r2SCAN+rVV10 gives the reaction Mo(PhEt)2 → C16H19Mo* + H* (by C-H scission; Mo(PhEt)2 = bis(ethylbenzene)molybdenum) at a full inhibitor layer of butanethiol (bound by BuSH → C4H9S* + ½ H2; 6.1 per nm²), less one molecule per cell, on bare tungsten(110) (simulation cell cross-section 1.48 nm²) (remark: an unconfirmed saddle; the reference layer relaxed to a lower form) a partial charge of the reacting W atom at the transition state from Bader analysis of 0.27 e, a partial charge of the reacting C atom at the transition state from Bader analysis of -0.21 e and a partial charge of the reacting H atom at the transition state from Bader analysis of -0.20 e.